* S diffusion along the Σ5 (210)[001] symmetric tilt grain boundary in fcc Ag: RPBE (remark: the same calculation in r2SCAN missed its lab check) migration energy of the S interstitial or interstitialcy along [1-20] 0.26 eV
* hydroxylated rutile SnO2(110), with 4.7 terminal OH and 4.7 bridging OH per nm², Cl atom (in ClMoO2; bonded to Mo) of the adsorbed product of the step O-H* + MoO2Cl2 → O-MoO2Cl* + HCl, 0.78 nm⁻² coverage: HSE06 ΔSCF on r2SCAN+rVV10 geometries (remark: its lab check passed, but had no case like this; the product may have lower forms) Cl 2p3/2 XPS binding energy referred to the vacuum level of the surface before adsorption and calibrated to a single measured peak 204.37 eV
* zinc-blende InAs [F-43m], Te on As's site, charge +1, no free-carrier scattering: r2SCAN + T-matrix and Boltzmann transport (remark: this method missed its lab check on dopants that give free carriers; the defect's scattering is probably a little low; the host's gap nearly or wholly closes in this functional) lattice heat conductivity for 1 × 10¹⁷ defects per cubic centimetre at 300 K 24.2 W/mK, lattice thermal conductivity at 300 K for a defect concentration of 1 × 10¹⁸ cm⁻³ 24.0 W/mK, κ_ph (T = 300 K, n_def = 1 × 10¹⁹ cm⁻³) 22.9 W/mK, κ_L at 300 K with 1 × 10²⁰ defects/cm³ 17.5 W/mK, phonon thermal conductivity at 300 K and a defect density of 1 × 10²¹ cm⁻³ 9.29 W/mK
* AlN:Sc (33.3 cat%), layered hexagonal structure with the layers fixed flat, epitaxially strained to the (0001) plane of the wurtzite phase at -1% biaxial strain, single Al32Sc16N48 SQS: r2SCAN (remark: not checked against measurements) ΔE vs. wurtzite film 310.8 meV per formula unit
* MoO(C2H4)F3 adsorbed on the Mo(110) surface: optB88-vdW//rev-vdW-DF2 (remark: the same calculation in rev-vdW-DF2 missed its lab check) E_form (ref. Mo(s), CH4(g), HF(g), H2O(g), H2(g)) -3.41 eV
* CH3C(CH2)OH on Al/Co-terminated CoAl(110): rev-vdW-DF2 C-O bond length of the adsorbed species 1.47 Å
* diffusion of the interstitial N in bulk CsCl-type IrAl: RPBE (remark: not checked against measurements) E_m 0.44 eV
* gas-phase ion-pair formation e⁻ + Sn(hmds) → Sn⁺ + hmds⁻ + e⁻, hmds: bis(trimethylsilyl)amido: ωB97M-V//ωB97X-D3(BJ) (remark: not checked against measurements) reaction threshold energy from thermochemistry at 0 K 7.65 eV
* a-SiO2 with an OH site density of 4.1 sites/nm², H2O adsorbed on a full inhibitor layer of ethanol (bound by EtOH + OH* → C2H5O* + H2O; 3.4 per nm²), 1.45 nm² surface unit cell: r2SCAN+rVV10 (remark: this method missed its lab check on layers' densities and losses; one patch of a glass that a learned potential made; the slab has a lower form) non-dissociative adsorption energy (negative if bound) -0.62 eV
* the aqueous cleavage of the Si-C bond of Si(OH)3-C(SiH3)3 (a cluster model of SiC or SiCO) by HF2⁻, 3 further explicit waters, etchant at 1 mol/L, associative path: LC-ωPBE-D3(BJ)/SMD//B3LYP-D4 (remark: this method missed its lab check) relative Gibbs energy of the pre-reactive complex (25 °C, separated reactants as zero) 10.8 kJ/mol, ΔG‡(TS1) vs. separated reactants (Si–F formation, 25 °C) 60.8 kJ/mol, Gibbs free energy of the first intermediate (adduct) relative to the separated reactants at 25 °C 38.7 kJ/mol, Gibbs energy of the second transition state relative to the separated reactants (Si-C breaks, 25 °C) 102.0 kJ/mol, second-intermediate free energy referenced to the free reactants (bond broken, entering group bonded to the centre, 25 °C) 74.3 kJ/mol, ΔG_PC relative to isolated reactants (T = 25 °C) -64.1 kJ/mol
* gaseous Ir(hfac)(CO), hfac: hexafluoroacetylacetonate: ωB97X-D3(BJ) dipole moment μ 1.16 D
* amorphous InGaZnO_x (In/Ga/Zn molar ratio 4/1/1), O atom (bonded to 3 In; to 3 In and 1 Zn without the defect; 3.50 Å from the defect) at interstitial H (charge -1; as a hydroxyl; nearest metals In at 2.3 Å, Zn at 2.4 Å, In at 2.6 Å, In at 2.7 Å and In at 3.4 Å): HSE06 on r2SCAN geometries (remark: such values missed their lab check; a learned potential made the glass; it may ionize in a larger cell; metals trap two of the electrons, and in HSE06 such forms are almost never as stable as charge +1; includes a lasting rearrangement of the glass) ¹⁷O quadrupolar coupling constant C_Q 4.83 MHz
* freestanding (-111)-oriented monoclinic Hf0.5Zr0.5O2 (P21/c) thin film with a thickness of 6 cation layers, Hf and Zr in alternate planes, bare, doped with 2 N for O and 1 O vacancy per 44 Å² cell, dopants in the middle layers: r2SCAN+rVV10 (remark: not checked against measurements) mean number of cations bound to N 4, mean N–ligand bond length 2.130 Å, average Bader charge on the nitrogen atoms -1.69 e, shortest distance from O vacancy to N 2.24 Å, d_min(N–N) 3.70 Å, mean bond-vector change far from the dopant atoms 0.04 Å
* CHCHCH* → C2H2* + CH* on Al/Rh-terminated RhAl(110): RPBE//rev-vdW-DF2 (remark: the saddle has no imaginary mode on a rigid slab; the barrier may be too low, as DFT didn't follow the whole path) activation barrier relative to the adsorbed reactant 1.29 eV
* Pd5SeZn [P4/mmm], structure optimized with r2SCAN: LAK + Boltzmann transport with a constant mean free path (remark: the same calculation in r2SCAN missed its lab check; a component's sign depends on the scattering that is assumed) ordinary Hall coefficient R_0 at 295 K in a weak field parallel to a (negative for electron-like carriers) 7.81 ×10⁻¹⁰ m³/C, low-field ordinary Hall coefficient R_H at 295 K for B ∥ c -0.853 ×10⁻¹⁰ m³/C, directionally averaged low-field Hall coefficient R_0 at T = 295 K 4.92 ×10⁻¹⁰ m³/C
* bulk YF3 [Pnma], etch reaction YF3(s) + 3 CH3OH(g) → Y(OCH3)3(g) + 3 HF(g): ωB97M-V//r2SCAN+rVV10 (remark: only r2SCAN+rVV10 has a lab check's verdict) overall ΔE per removed atom 6.55 eV
* dissociation of adsorbed CH3CHCH into adsorbed CH2CHCH and an adsorbed H atom on Si-terminated PtSi(011) (axes b < a < c): harmonic transition-state theory on rev-vdW-DF2 (remark: this method missed its lab check on barriers) log10 k_f(200 °C) in s⁻¹ 4.5, log10 k_f(300 °C) in s⁻¹ 5.8, log10 k_f(400 °C) in s⁻¹ 6.7, log10 of the site-normalized backward rate constant in s⁻¹ at unit coverages, 300 °C 0.6
* MoO* on tetragonal MoSi2(110) (Mo/Si termination): RPBE//rev-vdW-DF2 (remark: the same calculation in rev-vdW-DF2 missed its lab check) E_form (ref. Mo(s), H2O(g), H2(g)) 0.93 eV
* the gas-phase dissociative ionization e⁻ + GaCl(OH2) → Ga(OH2) + Cl⁺ + 2 e⁻: B2GP-PLYP-D3(BJ)//ωB97X-D3(BJ) (remark: not checked against measurements) reaction threshold energy from thermochemistry at 0 K 17.73 eV
* PtAl2 (platinum dialuminide) [Fm-3m], F at an interstitial site, p(F2) = 1 bar, compound formation neglected: PBEsol on rescaled r2SCAN geometries (remark: not checked against measurements; a lower, broken-up form of the interstitial isn't counted; beyond the dilute limit, so only a formal value) common logarithm of the equilibrium F-to-host atom ratio in solid solution at 100 °C 16.3, common logarithm of the equilibrium F-to-host atom ratio in solid solution at 400 °C 7.6, common logarithm of the equilibrium F-to-host atom ratio in solid solution at 800 °C 3.6
* gas-phase dissociation EtC≡CEt → CH3CH2CCCH2CH2 + H, parent molecule: 3-hexyne: PBE0-D3(BJ)//ωB97X-D3(BJ) (remark: not checked against measurements) BDE(0 K) 4.17 eV
* a-Ga-Zn-O (cation ratio Ga:Zn = 1:1), O atom (bonded to 1 Ga and 3 Zn; 3.51 Å from the defect) at an O vacancy holding one H (charge -1; as H on metal; the missing O was bonded to 2 Ga and 1 Zn; nearest metals Ga at 1.9 Å, Zn at 1.9 Å, Ga at 2.4 Å, Zn at 3.2 Å and Ga at 3.3 Å): r2SCAN (remark: such values missed their lab check; a learned potential made the glass; metals trap two of the electrons, and in HSE06 such forms are almost never as stable as charge +1) ¹⁷O quadrupolar coupling constant C_Q -2.07 MHz, asymmetry parameter of the nuclear quadrupole interaction 0.87
* short-circuited capacitor of tetragonal P4mm KNbO3(001) with Co-terminated CoAl(001) electrodes, ferroelectric thickness 17 cation layers, KO terminal planes, CsCl-structure CoAl contacts strained to match the film, ideally abrupt interfaces, one domain: spin-polarized r2SCAN+rVV10 on geometries relaxed without spin (remark: the same calculation in HSE06 missed its lab check; sensitive to spin; carriers spilled into the film in r2SCAN+rVV10, so barriers and fields reflect a pinned band edge, not the interface) electron barrier Φ_e at the interface with negative bound polarization charge 0.02 eV, Φ_n (P pointing toward the interface) -0.15 eV, hole barrier height for polarization directed away from the interface 1.95 eV, hole Schottky barrier height with polarization pointing toward the interface 2.13 eV
* gas-phase ion-pair formation e⁻ + Bi(OMe)2 → Bi(OMe)⁻ + OCH3⁺ (rearranged) + e⁻: r2SCAN-D4//ωB97X-D3(BJ) (remark: not checked against measurements) reaction threshold energy from thermochemistry at 0 K 8.28 eV
* gas-phase dissociation hmds⁻ → (CH3)3SiN + SiMe3⁻, parent molecule: bis(trimethylsilyl)aminyl radical: ωB97M-V//ωB97X-D3(BJ) (remark: not checked against measurements) ΔE_diss(0 K) 6.14 eV
* oxygen vacancy close to the Si(001)–SiO2 interface in structural model 2, 5.0 Å into the amorphous SiO2 from interface 1, total charge +1, reaction: Si-H-Si → Si-Si + H on a nearby anion: r2SCAN (remark: one path at one site in one model; not checked against measurements) activation energy of the forward reaction 2.44 eV
* SiH3O⁻ + ZrCl3 fragmentation channel of gas-phase ZrCl3(OSiH3)⁻: ωB97M-V//ωB97X-D3(BJ) (remark: not checked against measurements) ΔE_diss(0 K) 3.80 eV
* monoclinic gallium oxide, Cu incorporated on the Ga sublattice, charge -1, spin 1/2, on the Ga site with 6 O at a mean 2.00 Å, about C1 symmetry, nucleus: O with 2 Ga at 1.80 to 1.88 Å and 1 Cu at 2.08 Å, 2.08 Å from the atom with the most spin: HSE06 smallest-magnitude principal value of the ¹⁷O hyperfine tensor -5.56 MHz, intermediate-magnitude principal value of the ¹⁷O hyperfine tensor -5.65 MHz, largest-magnitude principal value of the ¹⁷O hyperfine tensor -18.1 MHz, core-polarization contribution to the ¹⁷O isotropic hyperfine coupling constant 2.66 MHz
* protonolysis reaction Ni(CH2CHCH2)2(g) + N2H4(g) → Ni(CH2CHCH2)(NH2NH)(g) + CH3CHCH2(g): transition-state theory with Eckart tunneling on r2SCAN-D4//ωB97X-D3(BJ) (remark: the same calculation in ωB97M-V missed its lab check on rates) log₁₀ of the rate coefficient in cm³ molecule⁻¹ s⁻¹ at 100 °C in the high-pressure limit -19.7, log₁₀ of the rate coefficient in cm³ molecule⁻¹ s⁻¹ at 200 °C in the high-pressure limit -18.5, log₁₀ of the rate coefficient in cm³ molecule⁻¹ s⁻¹ at 300 °C in the high-pressure limit -17.7, log₁₀ of the rate coefficient in cm³ molecule⁻¹ s⁻¹ at 400 °C in the high-pressure limit -17.1
* Ti(OiPr)4 adsorbed on bare TiN(100), undissociated, 0.56 molecules/nm²: r2SCAN+rVV10 E_def(surface) 0.98 eV, adsorbate deformation energy 3.68 eV, ΔE_int of the deformed adsorbate and slab -9.03 eV, nonlocal dispersion contribution to the adsorption energy -1.40 eV
* hydroxylated m-ZrO2(-111) at a bridging OH coverage of 4.5 nm⁻², C atom (in C5HF6O2; bonded to O and 2 C; one of 2 alike) of reacted hexafluoroacetylacetone (enol) (split into C5HF6O2 (on Zr) and H (on O)), 0.75 nm⁻² coverage: PBEsol ΔSCF on r2SCAN+rVV10 geometries (remark: not checked against measurements; other products may be lower; less sure, as electrons probably drifted into a level that the hole pulls down) BE(C 1s) minus that of C bonded to O and 2 C in H(hfac) gas with non-H neighbors at 1.23, 1.43 and 1.54 Å -1.82 eV
* an isolated pair of neutral Na and W atoms, lowest electronic state found, head-on collision, by centre-of-mass energy: scalar-relativistic PBE0 (remark: not checked against measurements; lacks spin-orbit coupling, which matters here) closest-approach distance at 1 eV 2.103 Å, closest-approach distance at 3 eV 1.891 Å, closest-approach distance at 10 eV 1.577 Å, closest-approach distance at 30 eV 1.284 Å, closest-approach distance at 100 eV 0.988 Å